DFT results

- MgPtPdGe (110) (space group F-43m), 4.4 Å slab: MS-B86bl E_vac − EF 3.88 eV
- W3RhB3 (space group Cmcm), neutral boron self-interstitial, 42 atoms per supercell, pure elements as reference: GGA-PBEsol E_f 3.27 eV
- MgZnIn4O8 (space group R3m): r²SCAN+D3(BJ)-ATM theoretical width of the largest electronic gap close to EF 1.870 eV, theoretical E_gap (HOMO-LUMO) 1.870 eV
- RbKAuAs (110) (space group Ama2), 4.9 Å slab: r²SCAN IP 2.30 eV
- scheelite-type barium molybdate, silicon-for-oxygen substitution, sublattice concentration 1/16: DFT-LDA (remark: doubtful: it includes the strain energy of another functional's geometry) ΔE_sub 7.28 eV
- Rh3Ni (space group Pm-3m), (111) surface, 6.4 Å film: r²SCAN D(E) averaged from about 0.2 eV below to about 0.2 eV above EF 1.097 states/eV per atom, spin polarization near EF -16.16 %, largest on-site spin moment 1.058 Bohr magnetons
- Ag2CuAlSn (space group Fmm2): DFT-LDA (remark: doubtful: it includes the strain energy of another functional's geometry) heat of formation 0.16 eV atom⁻¹
- K2ScRuO6 (space group Fm-3m), calcium-for-scandium substitution, sublattice concentration 1/4: HSE (remark: doubtful: it includes the strain energy of another functional's geometry) ΔE_sub 3.35 eV
- YRhNiB2C (space group I-4m2), neutral antisite rhodium on the nickel sublattice, 30-atom simulation cell: HSE D(E) averaged from about 0.4 eV below to about 0.4 eV above EF 0.170 states/eV per atom
- cadmium silicon phosphide chalcopyrite: r²SCAN bulk modulus 83 GPa; vs experimental value: bulk modulus 97 GPa (chalcopyrite)
- CaMnF6 (space group Fm-3m): GGA-PBEsol largest on-site spin moment 2.670 Bohr magnetons
- HfZr3Au2 (space group P4mm): r²SCAN V/N 20.9 Å^3/atom